{"compound": "bare Co(0001)", "system": "surface Co atom (bonded to 9 Co, and to Mg of the adsorbate; level with the adsorbate-free surface's top heavy atom; one of 3 alike) beside reacted MgCp2 (split into C5H5Mg (on Co) and C5H5 (on Co)), coverage 1.19 per nm²", "method": "RPBE ΔSCF on r2SCAN+rVV10 geometries", "remark": "its lab check passed, but had no case like this; other products may be lower; about the mean of a spin-split line", "Co 2p3/2 CLS relative to the substrate component [eV]": -0.11}
{"compound": "clean Si-Co-Si trilayer-terminated CoSi2(111)", "system": "surface Co atom (bonded to 7 Si, and to Al of the adsorbate; 0.6 Å below the adsorbate-free surface's top heavy atom) beside intact adsorbed AlMe2(OiPr), surface concentration Γ = 0.91 nm⁻²", "method": "PBEsol ΔSCF on r2SCAN+rVV10 geometries", "remark": "its lab check passed, but had no case like this; at best metastable, as a reacted form is lower", "Co 2p3/2 CLS relative to the substrate component [eV]": -0.04}